Formula	Space group	Functional	Result	lab value
GdFeC2	Amm2	r2SCAN meta-GGA	C44 117 GPa; C55 72.4 GPa; C66 76.6 GPa	-
ScWB4	Immm	r2SCAN meta-GGA	C44 238 GPa; C55 232 GPa; C66 259 GPa	-
Ca5(AsO4)3F	P-1	r2SCAN meta-GGA	C11 163 GPa; C12 54.9 GPa; C13 60.8 GPa; C22 122 GPa; C23 47.6 GPa; C33 138 GPa	-
CoPt3Ge4	Pm	r2SCAN meta-GGA	C11 256 GPa; C12 128 GPa; C13 111 GPa; C22 226 GPa; C23 105 GPa; C33 213 GPa	-
BaPd4CuSb2	R-3m	r2SCAN meta-GGA	C11 144 GPa; C12 95.6 GPa; C13 47.8 GPa; C33 100 GPa; C44 23.5 GPa; C14 -5.1 GPa	-
Ag4Au	C2/m	r2SCAN meta-GGA	C46 10.6 GPa	-
BaAg2SiO4	I222	r2SCAN meta-GGA	C11 174 GPa; C12 69.9 GPa; C13 76.1 GPa; C22 124 GPa; C23 64.6 GPa; C33 121 GPa	-
La3Au2Zn9	Immm	r2SCAN meta-GGA	C44 27.3 GPa; C55 20.8 GPa; C66 39.9 GPa	-
CoPdSi4	R-3m	r2SCAN meta-GGA	C11 245 GPa; C12 112 GPa; C13 138 GPa; C33 217 GPa; C44 55.6 GPa; C14 -30.1 GPa	-
CHF2KO4S2	P21/c	r2SCAN+rVV10	C46 -0.4 GPa	-
BaBS3	P1	r2SCAN+rVV10	C11 50.0 GPa; C12 27.3 GPa; C13 20.5 GPa; C22 56.6 GPa; C23 13.9 GPa; C33 18.5 GPa	-
Pd2AgGa6	C2/m	r2SCAN meta-GGA	C11 134 GPa; C12 68.9 GPa; C13 86.2 GPa; C22 75.5 GPa; C23 69.9 GPa; C33 179 GPa	-
ScPSe2S2	P-1	r2SCAN+rVV10	C24 -2.2 GPa; C25 0.9 GPa; C26 1.2 GPa; C34 2.3 GPa; C35 -0.4 GPa; C36 2.5 GPa	-
Cr	Im-3m	r2SCAN meta-GGA	C11 303 GPa; C12 8.5 GPa; C44 107 GPa	C11 339.8 GPa (bcc, 298 K), C12 67.8 GPa (bcc, single crystal, 298 K), C44 100.8 GPa (bcc, single crystal, 298 K)
ScCo5	F-43m	r2SCAN meta-GGA	C11 211 GPa; C12 144 GPa; C44 95.4 GPa	-
Sr2CaSnTe4	P2/m	r2SCAN+rVV10	C11 70.3 GPa; C12 19.8 GPa; C13 29.9 GPa; C22 69.5 GPa; C23 29.0 GPa; C33 61.6 GPa	-